Computed values

* LiIrS2 (P63/mmc, no. 194): DD-r2SCANH calculated bandgap 1.73 eV
* tetragonal tungsten trioxide (P4/ncc, no. 130): r2SCAN+rVV10 calculated bandgap 1.52 eV; vs experiment: WO3 (phase not stated): band gap = 2.6 eV (direct)